Computed values

orthorhombic GaAlS3 [No. 36] was studied in r²SCAN+rVV10, where its electron mass (along a) equals 0.34 m_e, its electron mass (along c) equals 0.39 m_e and its electron mass (along b) equals 1.5 m_e.
Within r²SCAN+U, monoclinic BiCrBO5 [No. 15] is found to have a mean Bader charge (Bi) of 2.10 e, a mean Bader charge (Cr) of 2.05 e, a mean Bader charge (B) of 2.41 e and a mean Bader charge (O) of -1.31 e.